First-principles data

gas-phase oxidative addition Ru(Me-amd)2(CO) + CH3CH2I → Ru(Me-amd)2(C2H5)I(CO), Me-amd: N,N'-dimethylacetamidinate by ωB97M-V//ωB97X-D3(BJ) (remark: this method missed its lab check on activation energies; backside and radical paths weren't searched) => H(TS) − H(separated reactants) at 298 K on the singlet (S = 0) surface 57.9 kJ mol⁻¹
TaI5 adsorbed on Si-terminated TaSi2(10-12) precovered with 3.9 N(CH3)2 per nm², 1.53 nm² cell by rev-vdW-DF2 (remark: an adsorbed state may be short-lived; it may split as it lands) => max. Ta-I bond length (adsorbate) 2.74 Å
m-HfO2, F–Sr complex (F_O–Sr_Hf), charge 0, spin 1/2, on the O site with 3 Hf at a mean 2.08 Å, about C1 symmetry, nucleus: Hf with 7 O at 2.02 to 2.43 Å, 2.03 Å from the atom with the most spin by HSE (remark: this charge is never the stable one) => net unpaired spin inside the atomic Voronoi polyhedron -0.015 electrons, integrated s spin density inside the atomic PAW sphere -0.001 electrons, p-orbital spin population in the atom's PAW sphere -0.001 electrons, atomic d spin population ρd (PAW sphere) -0.015 electrons
Zn on Al's site near the interface of amorphous Al2O3 on amorphous InGaZn4O7, 1.9 Å into the amorphous Al2O3 from interface 2, at a site bonded to 5 O by HSE (remark: one site in one model; the glass itself may hold the carrier; involves a charge at which the stack's own anions bond to each other; not converged with the cell's size; this method missed its lab check) => (+1/-1) charge transition level above the a-InGaZn4O7 VBM 0.97 eV, depth of the (+1/-1) defect level below the conduction band edge of amorphous InGaZn4O7 1.51 eV, (+1/-1) charge transition level above the a-Al2O3 VBM 0.96 eV, depth of the (+1/-1) defect level below the conduction band edge of amorphous Al2O3 4.48 eV